| compound | space group | system | method | result |
|---|---|---|---|---|
| hexagonal titanium platinum silicide (TiPtSi) | No. 186 | - | r2SCAN+rVV10 | density of states within about 0.2 eV of the Fermi level 0.314 states/eV per atom |
| MoGe | Pm-3m | on the lattice of MoSi | HSEsol | density of states within about 0.2 eV of the Fermi level 0.889 states/eV per atom |
| orthorhombic Au₂Zn intermetallic | No. 36 | on the lattice of Au2Al | HISS | density of states within about 0.2 eV of the Fermi level 0.283 states/eV per atom |
| orthorhombic NbHfAl intermetallic | No. 74 | - | DFT-HSE06 | density of states within about 0.2 eV of the Fermi level 0.742 states/eV per atom |
| Ge3SeS5 | R3 | on the lattice of Pt3SeS5 | rVV10 | density of states within about 0.2 eV of the Fermi level 0.212 states/eV per atom |
| tetragonal hafnium tungsten vanadium carbide (HfW₂VC₄) | No. 123 | on the lattice of HfTa2VC4 | DFT-PBEsol | density of states within about 0.2 eV of the Fermi level 0.472 states/eV per atom |
| orthorhombic hafnium tantalum nickel silicide (HfTaNi₄Si₄) | No. 65 | at 20 GPa | DFT-PBEsol | density of states within about 0.2 eV of the Fermi level 0.528 states/eV per atom |
| trigonal ZrNb₃C₂P₂ | No. 156 | on the lattice of TiNb3C2P2 | DFT-HSE06 | density of states within about 0.2 eV of the Fermi level 0.202 states/eV per atom |
| orthorhombic scandium zirconium nitride (Sc₂ZrN₃) | No. 71 | -1.5% uniaxial strain along [010] | DFT-HSE06 | density of states within about 0.2 eV of the Fermi level 0.157 states/eV per atom; energy relative to the unstrained cell 3.815 meV/atom; uniaxial stress, positive in tension -7.271 GPa |
| BaAu2BP | I4mm | - | DFT-r2SCAN | density of states within about 0.2 eV of the Fermi level 0.281 states/eV per atom; Drude plasma energy (mean over directions) 2.729 eV; Drude plasma energy (in the basal plane) 3.293 eV; Drude plasma energy (along c) 0.814 eV; resistivity times mean free path, ρλ (mean over directions) 35.69 10⁻¹⁶ Ω m²; resistivity times mean free path, ρλ (in the basal plane) 25.88 10⁻¹⁶ Ω m² |
| tetragonal Nb₂Zn intermetallic | No. 140 | - | DFT-PBEsol | density of states within about 0.2 eV of the Fermi level 0.787 states/eV per atom; shear modulus (Hill average) 89.03 GPa; Young's modulus (Hill average) 228.6 GPa; elastic constant C11 261.2 GPa; elastic constant C12 137.9 GPa; elastic constant C13 130.2 GPa |
| Si2GeSn | R3m | at 4 GPa | WC | density of states within about 0.2 eV of the Fermi level 0.103 states/eV per atom |
| orthorhombic PtRh intermetallic | No. 59 | - | DFT-r2SCAN | density of states within about 0.2 eV of the Fermi level 1.623 states/eV per atom; mean Fermi velocity 3.414 10⁵ m/s; shear modulus (Hill average) 114.2 GPa; Young's modulus (Hill average) 301.2 GPa; Poisson's ratio (Hill average) 0.319; longitudinal speed of sound in a polycrystal 5.027 km/s |
| tetragonal CaMgPt₂Al intermetallic | No. 119 | - | DFT-r2SCAN | density of states within about 0.2 eV of the Fermi level 0.377 states/eV per atom; Drude plasma energy (mean over directions) 5.621 eV; Drude plasma energy (in the basal plane) 5.334 eV; Drude plasma energy (along c) 6.155 eV; resistivity times mean free path, ρλ (mean over directions) 13.20 10⁻¹⁶ Ω m²; resistivity times mean free path, ρλ (in the basal plane) 14.27 10⁻¹⁶ Ω m² |
| cubic LaScGa₂ intermetallic | No. 225 | - | PBEsol+SOC | density of states within about 0.2 eV of the Fermi level 0.539 states/eV per atom; mean Fermi velocity 4.345 10⁵ m/s |
| trigonal vanadium platinum telluride (VPtTe₄) | No. 164 | - | DFT (LDA) | density of states within about 0.2 eV of the Fermi level 0.589 states/eV per atom; spin polarisation near the Fermi level 67.74 %; largest spin moment on one atom 1.463 μB |
| rhombohedral bismuth | - | -1.5% uniaxial strain along [1-100] | BEEF-vdW | density of states within about 0.2 eV of the Fermi level 0.113 states/eV per atom; energy relative to the unstrained cell 1.003 meV/atom; uniaxial stress, positive in tension -0.556 GPa |
| orthorhombic ordered Hf₀.₅Zr₀.₅C | No. 59 | - | r2SCAN+SOC | density of states within about 0.2 eV of the Fermi level 0.122 states/eV per atom |
| orthorhombic hafnium vanadium carbide (HfVC) | No. 31 | - | optB86b-vdW | density of states within about 0.2 eV of the Fermi level 0.717 states/eV per atom |
| tetragonal Ti₃RuAl₂ intermetallic | No. 123 | - | DFT-HSE06 | density of states within about 0.2 eV of the Fermi level 0.828 states/eV per atom; elastic constant C11 250.7 GPa; elastic constant C12 77.75 GPa; elastic constant C13 129.2 GPa; elastic constant C33 104.1 GPa; elastic constant C44 -59.12 GPa |
| trigonal ordered Sn₀.₁₂₅Si₀.₈₇₅ | No. 156 | - | DFT-PBEsol | density of states within about 0.2 eV of the Fermi level 0.110 states/eV per atom |
| trigonal Sc₄In₂CN | No. 164 | - | mBEEF | density of states within about 0.2 eV of the Fermi level 0.402 states/eV per atom |
| tetragonal calcium iridium aluminum silicide (CaIrAl₄Si₂) | No. 123 | - | DFT-HSE06 | density of states within about 0.2 eV of the Fermi level 0.157 states/eV per atom; shear modulus (Hill average) 57.57 GPa; Young's modulus (Hill average) 145.4 GPa; elastic constant C11 169.1 GPa; elastic constant C12 64.79 GPa; elastic constant C13 66.17 GPa |
| hexagonal TiNiGa intermetallic | No. 189 | +0.5% biaxial strain in the (10-10) plane | DFT-PBEsol | density of states within about 0.2 eV of the Fermi level 0.658 states/eV per atom; energy relative to the unstrained cell 0.614 meV/atom; mean in-plane stress, positive in tension 1.337 GPa |
| In2NSb | R3m | - | DFT-PBEsol | density of states within about 0.2 eV of the Fermi level 0.395 states/eV per atom |
| orthorhombic V₃C₂N | No. 71 | +1.5% biaxial strain in the (001) plane, other dimensions held | HISS | density of states within about 0.2 eV of the Fermi level 0.389 states/eV per atom; energy relative to the unstrained cell 10.47 meV/atom; mean in-plane stress, positive in tension 12.70 GPa |
| Fe2Co | Cmmm | - | LDA (VWN) | density of states within about 0.2 eV of the Fermi level 0.578 states/eV per atom; spin polarisation near the Fermi level -17.96 %; largest spin moment on one atom 2.628 μB |
| triclinic lanthanum oxide (LaO₂) | No. 2 | - | DFT-PBEsol | density of states within about 0.2 eV of the Fermi level 0.777 states/eV per atom |
| MoP | P-6m2 | -2% biaxial strain in the (11-20) plane | HISS | density of states within about 0.2 eV of the Fermi level 0.273 states/eV per atom; mean Fermi velocity 8.208 10⁵ m/s; energy relative to the unstrained cell 20.48 meV/atom; mean in-plane stress, positive in tension -11.95 GPa |
| orthorhombic HfPdGeSi | No. 31 | - | vdW-DF-C09 | density of states within about 0.2 eV of the Fermi level 0.382 states/eV per atom |
| tetragonal Mo₃Al₂Cu₃ intermetallic | No. 115 | - | r2SCAN+SOC | density of states within about 0.2 eV of the Fermi level 0.549 states/eV per atom |
| Sc2SnSb | R-3m | on the lattice of Sc2SnAs | DFT (LDA) | density of states within about 0.2 eV of the Fermi level 0.335 states/eV per atom; mean Fermi velocity 6.156 10⁵ m/s |